First-principles data

crystal; symmetry; system; theory; result
Mg3AuZn2; Cmmm; 197Au Mössbauer spectrum; r2SCAN meta-GGA; "Mössbauer quadrupole splitting of gold 0.27 mm/s; V_zz(Au) 2.49 ×10²¹ V/m²; η_Q(Au) 0.50"
orthorhombic Ba2H6Pt; No. 64; calculated at 300 K; r2SCAN meta-GGA; κ_L,a 2.3 W/m·K